Calculations on an Er-on-Al substitution (Er$_\text{Al}$) in alpha-Al$_{2}$O$_{3}$ (neutral, defect concentration 1 × 10²⁰ cm⁻³) with PBEsol (partly with r2SCAN force constants) + T-matrix and Boltzmann transport (remark: the same calculation in r2SCAN missed its lab check; may not be converged in the phonon mesh) yield a κ$_{L}$ (⊥ c, 300 K) of 24.5 W/m-K and a phonon thermal conductivity parallel to the c-axis at T = 300 K of 24.8 W/m-K.

Calculations on the gas-phase ion-pair formation e⁻ + MoO2Cl(OH) → MoO2Cl⁺ + OH⁻ + e⁻ with CCSD(T)//ωB97X-D3(BJ) (remark: not checked against measurements; some of this molecule's thresholds have a large triples correction) yield a thermochemical threshold at 0 K of 12.10 eV.

With DD-PBE0 + transition-state theory with r2SCAN prefactors, we obtain for V_O in a-In-Ga-Zn-O (In:Ga:Zn = 3:1:1) (averaged over samples) (remark: a learned potential made the glass; not checked against measurements) a log10 D (cm²/s) at 100 °C, q = +2 of -19.5, a log10 D (cm²/s) at 200 °C, q = +2 of -15.6, a log10 D (cm²/s) at 300 °C, q = +2 of -13.1 and a log10 D (cm²/s) at 400 °C, q = +2 of -11.4.

Calculations on a 2-atom platinum cluster supported on bare β-Mo$_{2}$N(001) (before reaction with the surface) with GGA-PBEsol (remark: the same calculation in r2SCAN+rVV10 missed its lab check; rests on an intact structure that is metastable against reacting with the surface; the flat form may be barely stable, or a saddle) yield an energy of the heaped or upright form less the flat-lying form of 1.16 eV.